Computed values

crystal	space group	theory	result
Ba2Sr5B4S13	#15	r2SCAN	shortest B–S bond length 1.81 Å; shortest Sr–S bond length 2.97 Å; shortest Ba–S bond length 3.05 Å
PdC10N2H10Cl6	P-1	r²SCAN+rVV10	shortest N–H bond length 1.03 Å; shortest H–C bond length 1.08 Å; shortest C–C distance 1.37 Å; shortest C–Cl bond length 1.72 Å; shortest H–Cl bond length 2.20 Å; shortest Pd–Cl bond length 2.32 Å
Mg2IrIn	#123	r2SCAN	shortest Mg–Ir bond length 2.67 Å; shortest Mg–In bond length 3.13 Å
CaCu2Au10	#69	r2SCAN	shortest Cu–Au bond length 2.63 Å; shortest Au–Au distance 2.70 Å; shortest Ca–Au bond length 3.17 Å
Ca5CrN5	C2/m	r2SCAN	shortest Cr–N bond length 1.72 Å; shortest Ca–N bond length 2.33 Å
SrLaFeTiO6	F-43m	r²SCAN+U	shortest Ti–O bond length 1.94 Å; shortest Fe–O bond length 1.98 Å; shortest La–O bond length 2.77 Å; shortest Sr–O bond length 2.77 Å
Li8HgGa2	#166	r2SCAN	shortest Ga–Ga distance 2.55 Å; shortest Li–Li distance 2.60 Å; shortest Li–Ga bond length 2.77 Å; shortest Li–Hg bond length 2.79 Å
Nb2W	#139	r2SCAN	shortest Nb–W bond length 2.79 Å
C14H12CuN6NiO2	#15	r²SCAN+rVV10	shortest O–H bond length 0.97 Å; shortest C–H bond length 1.08 Å; shortest C–N bond length 1.16 Å; shortest C–C distance 1.38 Å; shortest Ni–C bond length 1.83 Å; shortest Cu–N bond length 1.94 Å
RbUBS4	P21/m	r2SCAN	shortest B–S bond length 1.93 Å; shortest U–S bond length 2.66 Å; shortest Rb–S bond length 3.37 Å
Na2BaThF8	#5	r2SCAN	shortest Na–F bond length 2.23 Å; shortest Th–F bond length 2.31 Å; shortest Ba–F bond length 2.61 Å
orthorhombic barium iodide	-	r²SCAN+rVV10	shortest Ba–I bond length 3.44 Å
TiV2C	#63	r2SCAN	shortest V–C bond length 2.16 Å; shortest Ti–C bond length 2.40 Å
Rh2Cm2O7	Fd-3m	r2SCAN	shortest Rh–O bond length 2.01 Å; Cm–O nearest-neighbor distance 2.23 Å
CaPdPtIn5	#44	r2SCAN	shortest Pd–In bond length 2.64 Å; shortest Pt–In bond length 2.67 Å; shortest Ca–Pt bond length 3.30 Å
K2CeAlSi4O12	#15	r²SCAN+U	shortest Si–O bond length 1.60 Å; shortest Al–O bond length 1.73 Å; shortest Ce–O bond length 2.35 Å; shortest K–O bond length 2.76 Å
RaNbO3	Pm-3m	r2SCAN	shortest Nb–O bond length 2.07 Å; shortest Ra–O bond length 2.93 Å
SrGe7N10	Pc	r2SCAN	shortest Ge–N bond length 1.77 Å; shortest Sr–N bond length 2.58 Å
CaPd	Cmcm	r2SCAN	shortest Pd–Pd distance 2.75 Å; shortest Ca–Pd bond length 3.02 Å
K2TlFeF6	#14	r²SCAN+U	shortest Fe–F bond length 1.95 Å; shortest K–F bond length 2.62 Å; shortest Tl–F bond length 2.65 Å
SrCaRhZn	#160	r²SCAN+rVV10	shortest Rh–Zn bond length 2.47 Å; shortest Ca–Zn bond length 3.05 Å; shortest Sr–Rh bond length 3.20 Å
Y2Co5Ni5	#47	r2SCAN	shortest Co–Co distance 2.35 Å; shortest Co–Ni bond length 2.41 Å; shortest Y–Ni bond length 2.81 Å
Pd3SbP	P21/c	r2SCAN	shortest Pd–P bond length 2.37 Å; shortest Pd–Sb bond length 2.71 Å
Dy2Co12P7	#174	r2SCAN	shortest Co–P bond length 2.11 Å; shortest Dy–P bond length 2.81 Å
SrIr2	P63/mmc	r2SCAN	shortest Ir–Ir distance 2.67 Å; shortest Sr–Ir bond length 3.16 Å
Ba6RhN2Br3	#12	r²SCAN+rVV10	shortest Ba–N bond length 2.79 Å; shortest Ba–Rh bond length 2.99 Å; shortest Ba–Br bond length 3.34 Å
Sn4SeS5	#12	r²SCAN+rVV10	shortest Sn–S bond length 2.55 Å; shortest Sn–Se bond length 2.83 Å
Rb2GaPuCl6	#14	r²SCAN+U	shortest Pu–Cl bond length 2.72 Å; shortest Ga–Cl bond length 2.95 Å; shortest Rb–Cl bond length 3.30 Å
Dy6Zn23	#225	r2SCAN	shortest Zn–Zn distance 2.56 Å; shortest Dy–Zn bond length 3.04 Å
Pt2AuBi8	#12	r²SCAN+rVV10	shortest Pt–Bi bond length 2.72 Å; shortest Pt–Au bond length 2.77 Å
neptunium trichloride	#63	r²SCAN+rVV10	shortest Np–Cl bond length 2.78 Å
Sr2Ag3RuO6	#12	r2SCAN	shortest Ru–O bond length 1.97 Å; shortest Ag–O bond length 2.05 Å; shortest Sr–O bond length 2.48 Å